Calculated properties

- Ca3Ti2O7 [Cmc21], interstitial H, in the growth that favours it most: r²SCAN with HSE06 band edges defect formation enthalpy with the Fermi energy at midgap 0.05 eV
- LiSi2N3 [Cmc21], interstitial N (N_i), under the most favorable growth conditions for the defect: r²SCAN with HSE06 band edges defect formation enthalpy with the Fermi energy at midgap 5.74 eV
- ordered Cs0.4Rb0.6Br [C2/m], interstitial Rb (Rb_i), under the most favorable growth conditions for the defect: r²SCAN+rVV10 with HSE06 band edges E_f(q = +1, EF = E_VBM) -3.57 eV, E_f(q = 0, EF = E_VBM) 1.42 eV
- BaCuO2(O2) [P-1], (011) surface, ending in BaO over O: r²SCAN perpendicular relaxation of the outermost barium atoms away from the slab's central plane -0.14 angstrom, perpendicular relaxation of the outermost oxygen atoms away from the slab's central plane 0.25 angstrom